DFT (r2SCAN) run on BN [F-43m], C on N's site, charge -1 finished: onsite force constant Φ_ii of the carbon atom along any direction = 45.7 eV/Å²
hybrid DFT (HSE06) run on beta-Ga2O3 [C2/m], C on O's site, threefold (two tetrahedral Ga neighbors) O site, charge +4, C relaxed off the site, like an interstitial beside a vacancy (remark: rough, as an atom is too loosely held to be harmonic) finished: on-site force constant of C along the softest direction = 12.2 eV/Å², on-site force constant of C along the intermediate principal axis = 44.9 eV/Å², on-site IFC of C (stiffest axis) = 68.3 eV/Å²
hybrid DFT (HSE06) run on indium monoarsenide, C replacing As (C_As), charge state -1 finished: onsite force constant Φ_ii of the carbon atom along any direction = 12.4 eV/Å²
DFT-PBEsol run on aluminium nitride, C replacing Al (C_Al), relaxed off-site C configuration, -1 charge state finished: on-site force constant of C along the softest direction = 18.6 eV/Å², on-site force constant of C along the intermediate principal axis = 19.3 eV/Å², on-site IFC of C (stiffest axis) = 21.7 eV/Å²
DFT-PBEsol run on 4H-SiC [P63mc], 4H polytype, quasi-cubic (k) C site finished: onsite force constant Φ_ii of the carbon atom along any direction = 24.3 eV/Å²
hybrid DFT (HSE06) run on α-aluminum(III) oxide [R-3c], interstitial C (C_i), charge state +4 finished: on-site force constant of C along the softest direction = 25.5 eV/Å², on-site force constant of C along the intermediate principal axis = 77.1 eV/Å², on-site IFC of C (stiffest axis) = 77.1 eV/Å²
DFT (r2SCAN) run on zinc-blende GaAs [F-43m], C on Ga's site, charge -1 finished: onsite force constant Φ_ii of the carbon atom along any direction = 7.9 eV/Å²
DFT (r2SCAN) run on zinc-blende GaP [F-43m], C on Ga's site, charge +1 finished: onsite force constant Φ_ii of the carbon atom along any direction = 12.1 eV/Å²
hybrid DFT (HSE06) run on cubic boron monoarsenide [F-43m], C replacing B (C_B), uncharged, spin magnetic moment 1 μ_B (remark: rough, as its electronic state depends on the k-points; the force constants are rough) finished: on-site force constant of C along the softest direction = 15.2 eV/Å², on-site force constant of C along the intermediate principal axis = 15.2 eV/Å², on-site IFC of C (stiffest axis) = 15.3 eV/Å²
DFT (r2SCAN) run on aluminium arsenide, C replacing Al (C_Al), charge state +1 finished: onsite force constant Φ_ii of the carbon atom along any direction = 10.9 eV/Å²
hybrid DFT (HSE06) run on elemental silicon, interstitial C (C_i), +1 charge state with 1 unpaired e⁻ (remark: from a small supercell, whose images affect the defect strongly) finished: on-site force constant of C along the softest direction = 3.9 eV/Å², on-site force constant of C along the intermediate principal axis = 26.6 eV/Å², on-site IFC of C (stiffest axis) = 26.9 eV/Å²
DFT-PBEsol run on wurtzite BeO [P63mc], C on Be's site, charge -4, C relaxed off the site, like an interstitial beside a vacancy finished: on-site force constant of C along the softest direction = 18.0 eV/Å², on-site force constant of C along the intermediate principal axis = 30.9 eV/Å², on-site IFC of C (stiffest axis) = 46.2 eV/Å²